[PBEsol on r2SCAN+rVV10 geometries] ferroelectric Pca2_1 Hf₀.₅Zr₀.₅O₂(001) film sandwiched between Ti-terminated TiN(111) electrodes under short-circuit conditions, 8 cation planes thick, ordered alloy, rock-salt TiN strained to fit the film, abrupt single-domain model, polarization counted from cubic fluorite, with Ta in place of the metal of the electrode's first plane at its top interface (remark: not checked against measurements; such voltages were far off in lab checks, mostly with the wrong sign): built-in voltage (top electron barrier minus bottom, at zero displacement field) = 0.43 V